Compound	Symmetry	Case	observed	Theory	Remark	Result
tetragonal Al₃InP₄	P4̄m2	pressurized to 0.5 GPa	-	HSE	-	theoretical energy gap 2.23 eV
trigonal TlLiGeF₆	P312	-	-	GGA-PBEsol	-	bulk modulus 30 GPa
MnGaGe	P4/nmm	-0.8% uniaxial strain along [100]	unstrained MnGaGe (Cu2Sb type, P4/nmm): ordered moment 1.66 μB (for Mn, M(I) site)	r²SCAN	-	electronic DOS in a window of about ±0.2 eV centered on the Fermi energy 0.504 states/eV per atom; electron spin polarization in an energy window around EF -21.46 %; highest spin moment of any atom 3.278 μB; E(ε) − E(0) 0.190 meV/atom; longitudinal stress in uniaxial tension (+) or compression (−) -0.635 GPa
monoclinic Hf₂Mg₂GeO₈	C2	-	-	GGA-PBEsol	doubtful	hole conductivity effective mass (directional harmonic mean) 2.146 m_0
Na2LiTlCl6	Fm-3m	-	-	r²SCAN	-	theoretical minimum direct band gap 2.155 eV
tetragonal Ga₂TiIn	P4/mmm	-	-	MS-B86bl	-	cell volume per atom 17.5 Å3/atom
triclinic NbTaGa₂Ba₂O₁₀	P1̄	-	-	GGA-PBEsol	-	hole conductivity effective mass (directional harmonic mean) 2.802 m_0; highest Γ-point phonon frequency of the simulation cell 872.3 cm^-1; formation energy referenced to the C2/c phases of BaGaTaO₅ and BaGaNbO₅ 0.088 meV/atom
tetragonal Al₅CoTaTi	P4/mmm	-	-	r²SCAN	not the ground state	electronic DOS in a window of about ±0.2 eV centered on the Fermi energy 0.484 states/eV per atom; electron spin polarization in an energy window around EF -23.81 %; highest spin moment of any atom 2.113 μB